Calculated properties

| compound | system | method | remark | nearest-neighbor distance from the molecule's O to inhibitor H [angstrom] | Δz of the precursor's Ru from the undisturbed layer's top heavy atom, positive above it [angstrom] | net Bader charge on the adsorbed molecule [e] |
|---|---|---|---|---|---|---|
| bare (100) face of TiN | tricarbonyl(trimethylenemethane)ruthenium adsorbed on a full inhibitor layer of butylamine (bound by BuNH2 → C4H10N* + ½ H2; 5.6 per nm²), 1.78 nm² of surface per supercell | r²SCAN+rVV10 | its electronic state is in doubt | 2.54 | 3.9 | -0.01 |